DFT results

Formula  Space group  Theory  Calculated 300 K electronic bandgap [eV]
Rb3BrCl2  P4/mmm  r²SCAN+rVV10's gap, shifted by Allen-Heine-Cardona theory (PBEsol) and a learned potential's expansion (of a structure that only it relaxed)  4.22